1. Ba6AsSe2Cl3 (space group C2/m): r²SCAN+rVV10 Ba 5p orbital occupancy per atom 5.9, occupied Ba 5p band center relative to the Fermi level -14.79 eV, As 4s orbital occupancy per atom 1.8, occupied As 4s band center relative to the Fermi level -10.12 eV, As 4p orbital occupancy per atom 5.0, occupied As 4p band center relative to the Fermi level -2.25 eV
2. monoclinic ordered CsBr₀.₄Cl₀.₆ (space group C2/m): r²SCAN+rVV10 Cs 5p orbital occupancy per atom 6.0, DOS-weighted average of E − E_VBM over occupied Cs 5p states -6.18 eV, Br 4p orbital occupancy per atom 5.8, DOS-weighted average of E − E_VBM over occupied Br 4p states -0.27 eV, Cl 3p orbital occupancy per atom 5.8, DOS-weighted average of E − E_VBM over occupied Cl 3p states -0.39 eV
3. monoclinic Bi₄O₅Br₂ (space group P2₁): r2SCAN meta-GGA Br 4p orbital occupancy per atom 5.6, DOS-weighted average of E − E_VBM over occupied Br 4p states -1.04 eV
4. monoclinic Cs₃CeY₂Se₆ (space group C2/m): r²SCAN+rVV10 Se 4p orbital occupancy per atom 4.9, DOS-weighted average of E − E_VBM over occupied Se 4p states -2.75 eV
5. LiGe (space group I41/amd): r2SCAN meta-GGA Ge 4s orbital occupancy per atom 1.5, occupied Ge 4s band center relative to the Fermi level -8.32 eV, Ge 4p orbital occupancy per atom 3.1, occupied Ge 4p band center relative to the Fermi level -3.07 eV
6. orthorhombic SrCaMnS₃ (space group Pnma): r2SCAN meta-GGA Mn 3d orbital occupancy per atom 5.4, DOS-weighted average of E − E_VBM over occupied Mn 3d states -2.38 eV, S 3p orbital occupancy per atom 5.3, DOS-weighted average of E − E_VBM over occupied S 3p states -2.42 eV
7. orthorhombic La₃Ni₂Cu₂Ge₂Si₂ (space group Immm): r2SCAN meta-GGA Si 3p orbital occupancy per atom 3.2, occupied Si 3p band center relative to the Fermi level -2.83 eV
8. rhombohedral Zn₆Ga₁₂Sn (space group R3̄m): r2SCAN meta-GGA Zn 3d orbital occupancy per atom 9.9, occupied Zn 3d band center relative to the Fermi level -7.80 eV, Ga 4s orbital occupancy per atom 1.3, occupied Ga 4s band center relative to the Fermi level -6.02 eV, Ga 4p orbital occupancy per atom 2.3, occupied Ga 4p band center relative to the Fermi level -3.93 eV
9. tetragonal Ag₂PtIn (space group P4/mmm): r2SCAN meta-GGA Ag 4d orbital occupancy per atom 9.8, occupied Ag 4d band center relative to the Fermi level -5.14 eV, Pt 5d orbital occupancy per atom 9.2, occupied Pt 5d band center relative to the Fermi level -3.00 eV, In 5s orbital occupancy per atom 1.3, occupied In 5s band center relative to the Fermi level -6.35 eV
10. HfZr3Ru4 (space group Pmmm): r2SCAN meta-GGA Hf 5d orbital occupancy per atom 2.8, occupied Hf 5d band center relative to the Fermi level -3.02 eV, Zr 4d orbital occupancy per atom 2.9, occupied Zr 4d band center relative to the Fermi level -3.00 eV, Ru 4d orbital occupancy per atom 7.4, occupied Ru 4d band center relative to the Fermi level -2.84 eV
11. La5B4N9 (space group Pbcm): r2SCAN meta-GGA N 2p orbital occupancy per atom 4.0, DOS-weighted average of E − E_VBM over occupied N 2p states -2.72 eV
12. orthorhombic CaMgZn (space group Pnma): r2SCAN meta-GGA Zn 3d orbital occupancy per atom 10, occupied Zn 3d band center relative to the Fermi level -7.36 eV
13. hexagonal Hf₆MnIn₂ (space group P6̄2m): r2SCAN meta-GGA Hf 5d orbital occupancy per atom 3.0, occupied Hf 5d band center relative to the Fermi level -1.56 eV, Mn 3d orbital occupancy per atom 5.8, occupied Mn 3d band center relative to the Fermi level -2.30 eV, In 5s orbital occupancy per atom 1.1, occupied In 5s band center relative to the Fermi level -5.98 eV
14. orthorhombic Ta₃Mo₂Ir (space group Cmmm): r2SCAN meta-GGA Ta 5d orbital occupancy per atom 3.8, occupied Ta 5d band center relative to the Fermi level -2.83 eV, Mo 4d orbital occupancy per atom 5.4, occupied Mo 4d band center relative to the Fermi level -2.35 eV, Ir 5d orbital occupancy per atom 7.8, occupied Ir 5d band center relative to the Fermi level -3.91 eV
15. tetragonal CaCo₂B₂N (space group I4/mmm): r2SCAN meta-GGA Co 3d orbital occupancy per atom 7.8, occupied Co 3d band center relative to the Fermi level -2.10 eV, B 2p orbital occupancy per atom 2.4, occupied B 2p band center relative to the Fermi level -4.46 eV, N 2p orbital occupancy per atom 4.3, occupied N 2p band center relative to the Fermi level -5.80 eV
16. orthorhombic TmCo₅P₃ (space group Pnma): r2SCAN meta-GGA Tm 5d orbital occupancy per atom 2.5, Co 3d orbital occupancy per atom 7.9, occupied Co 3d band center relative to the Fermi level -2.17 eV, P 3p orbital occupancy per atom 3.7, occupied P 3p band center relative to the Fermi level -5.36 eV
17. tetragonal Ti₂Co₂Pd (space group P4/mbm): r2SCAN meta-GGA Ti 3d orbital occupancy per atom 2.9, occupied Ti 3d band center relative to the Fermi level -2.10 eV, Co 3d orbital occupancy per atom 7.9, occupied Co 3d band center relative to the Fermi level -2.15 eV, Pd 4d orbital occupancy per atom 9.2, occupied Pd 4d band center relative to the Fermi level -3.38 eV
18. Mg3PdCu2In3 (space group P-62m): r2SCAN meta-GGA Pd 4d orbital occupancy per atom 9.6, occupied Pd 4d band center relative to the Fermi level -3.53 eV, Cu 3d orbital occupancy per atom 9.8, occupied Cu 3d band center relative to the Fermi level -3.21 eV, In 5s orbital occupancy per atom 1.4, occupied In 5s band center relative to the Fermi level -5.71 eV
19. monoclinic Mg₈IrAg₂ (space group C2/m): r2SCAN meta-GGA Ir 5d orbital occupancy per atom 8.8, occupied Ir 5d band center relative to the Fermi level -2.28 eV, Ag 4d orbital occupancy per atom 9.9, occupied Ag 4d band center relative to the Fermi level -5.47 eV
20. monoclinic Ca₈Ga₂Ge (space group C2/m): r2SCAN meta-GGA Ge 4p orbital occupancy per atom 4.3, occupied Ge 4p band center relative to the Fermi level -1.92 eV
21. cubic CaLaAgAu (space group F4̄3m): r2SCAN meta-GGA La 5d orbital occupancy per atom 2.7, occupied La 5d band center relative to the Fermi level -1.98 eV, La 4f orbital occupancy per atom 0.1, occupied La 4f band center relative to the Fermi level -2.25 eV, Ag 4d orbital occupancy per atom 9.8, occupied Ag 4d band center relative to the Fermi level -5.16 eV
22. monoclinic LaPd₂In₂ (space group P2₁/m): r2SCAN meta-GGA In 5s orbital occupancy per atom 1.2, occupied In 5s band center relative to the Fermi level -5.76 eV, In 5p orbital occupancy per atom 2.0, occupied In 5p band center relative to the Fermi level -2.43 eV
23. orthorhombic Pb₂InGeS₅ (space group Cmc2₁): r2SCAN meta-GGA Pb 6s orbital occupancy per atom 1.9, occupied Pb 6s band center relative to the Fermi level -8.62 eV, Pb 6p orbital occupancy per atom 1.4, In 5s orbital occupancy per atom 1.0, occupied In 5s band center relative to the Fermi level -7.25 eV, In 5p orbital occupancy per atom 1.5
24. InGaUCl6 (space group P-31c): r²SCAN+U U 6d orbital occupancy per atom 2.1, U 5f orbital occupancy per atom 2.8, DOS-weighted average of E − E_VBM over occupied U 5f states -1.32 eV, Cl 3p orbital occupancy per atom 5.3, DOS-weighted average of E − E_VBM over occupied Cl 3p states -3.09 eV
25. trigonal Sc₂Ag₃Zn₄ (space group P3̄m1): r2SCAN meta-GGA Sc 3d orbital occupancy per atom 2.3, occupied Sc 3d band center relative to the Fermi level -1.74 eV, Ag 4d orbital occupancy per atom 9.8, occupied Ag 4d band center relative to the Fermi level -5.13 eV, Zn 3d orbital occupancy per atom 10, occupied Zn 3d band center relative to the Fermi level -7.54 eV
26. La2InSi2 (space group Pbam): r2SCAN meta-GGA In 5p orbital occupancy per atom 1.9, occupied In 5p band center relative to the Fermi level -2.13 eV, Si 3p orbital occupancy per atom 2.8, occupied Si 3p band center relative to the Fermi level -2.78 eV
27. rhombohedral La₈Ir₃Te₄Se (space group R3̄m): r²SCAN+rVV10 Te 5s orbital occupancy per atom 1.6, occupied Te 5s band center relative to the Fermi level -11.54 eV, Te 5p orbital occupancy per atom 4.5, occupied Te 5p band center relative to the Fermi level -3.21 eV, Se 4p orbital occupancy per atom 4.5, occupied Se 4p band center relative to the Fermi level -4.28 eV
28. monoclinic Ca₃Pt₄In₇ (space group C2/m): r2SCAN meta-GGA Pt 5d orbital occupancy per atom 9.2, occupied Pt 5d band center relative to the Fermi level -3.23 eV, In 5s orbital occupancy per atom 1.2, occupied In 5s band center relative to the Fermi level -5.84 eV, In 5p orbital occupancy per atom 2.3, occupied In 5p band center relative to the Fermi level -3.22 eV
29. C7H5BrO3 (space group P-1): r²SCAN+rVV10 C 2p orbital occupancy per atom 2.6, DOS-weighted average of E − E_VBM over occupied C 2p states -5.17 eV, H 1s orbital occupancy per atom 0.5, DOS-weighted average of E − E_VBM over occupied H 1s states -6.57 eV, O 2p orbital occupancy per atom 4.6, DOS-weighted average of E − E_VBM over occupied O 2p states -4.75 eV
30. monoclinic RbHgCdBr₅ (space group C2/c): r²SCAN+rVV10 Br 4p orbital occupancy per atom 5.6, DOS-weighted average of E − E_VBM over occupied Br 4p states -1.24 eV
31. hexagonal SnNbTe₂ (space group P6̄m2): r²SCAN+rVV10 Te 5s orbital occupancy per atom 1.7, occupied Te 5s band center relative to the Fermi level -11.54 eV, Te 5p orbital occupancy per atom 4.2, occupied Te 5p band center relative to the Fermi level -3.17 eV
32. tetragonal ordered Hf₀.₅Ti₁.₅Cu (space group P4mm): r2SCAN meta-GGA Hf 5d orbital occupancy per atom 3.3, occupied Hf 5d band center relative to the Fermi level -1.84 eV, Ti 3d orbital occupancy per atom 2.9, occupied Ti 3d band center relative to the Fermi level -1.46 eV, Cu 3d orbital occupancy per atom 9.7, occupied Cu 3d band center relative to the Fermi level -3.56 eV